Calculated properties

- am-InGaZnO4 with a surface OH concentration of 6.9 per nm², surface O atom (bonded to Ga, and to W of the adsorbate; 0.5 Å below the adsorbate-free surface's top heavy atom) beside the adsorbed product of the step O-H* + WF6 → O-WF5* + HF, adsorbed at a surface density of 0.86 × 10¹⁴ per cm²: r2SCAN on r2SCAN+rVV10 geometries (remark: one small patch, and a learned potential made the glass; the surface is metastable, as it has a lower form; the product may have lower forms) Bader charge of O (ground state) -1.05 e, Bader charge of O (with the core hole, counting its charge) -0.67 e
- OH-terminated disordered RuO2 layer on Ru(0001) at 3.8 OH/nm², modelling native ruthenium oxide, reaction [C2H3O2]* + HfCl4 → Cl* + [C2H3O2]HfCl3* at a full inhibitor layer of acetic acid (bound by AcOH + OH* → C2H3O2* + H2O; 3.8 per nm²), A = 1.57 nm² per cell: rev-vdW-DF2//r2SCAN+rVV10 (remark: not checked against measurements; its electronic state is in doubt; one patch of a glass that a learned potential made; other bonds change too) reaction energy (from the separated reactants to the adsorbed products) 0.13 eV
- isolated slab with 8 metal-atom layers built from bulk ferroelectric Pca21 ZrO2 in the (110) orientation, bulk P along [001], H2O surface density of 2 per 37 Å² on each of the two faces: r2SCAN+rVV10 (remark: not checked against measurements; sensitive to the arrangement of H) magnitude of the difference between its faces' vacuum levels 0.01 eV, change in ionisation energy from the bare film (from the bulk band edge, mean of both faces) 0.56 eV
- model SiOCH: methylated a-SiO2, 2.8 Si-CH3 nm⁻², 1.4 OH nm⁻², reaction OH* + HCOOH → O2CH* + H2O, 10 Pa gas pressure, 1.45 nm² cell: transition-state theory on HSE06-D3(BJ)//r2SCAN+rVV10 (remark: r2SCAN+rVV10 missed its lab check on sticking probabilities; one patch of a glass that a learned potential made; the saddle covers only part of the step; the slab may have a lower form) log10 of the net rate per site in s⁻¹, ignoring competing reactions (150 °C) -4.0, log10 of the net rate per site in s⁻¹, ignoring competing reactions (250 °C) -3.4, log10 of the net rate per site in s⁻¹, ignoring competing reactions (350 °C) -3.0, log10 of the net rate per site in s⁻¹, ignoring competing reactions (450 °C) -2.7